r²SCAN run on O vacancy near the interface of SiO₂ on relaxed Si₀.₇₅Ge₀.₂₅(001), 3.1 Å into the amorphous SiO2 from interface 1, at a site bonded to 2 Si (remark: one site in one model; one charge is only metastable; not converged with the cell's size; the same calculation in HSE06 missed its lab check) finished: transition level above valence band of Si0.75Ge0.25 (+2/+1) = -0.78 eV, transition level above valence band of Si0.75Ge0.25 (+2/0) = -1.69 eV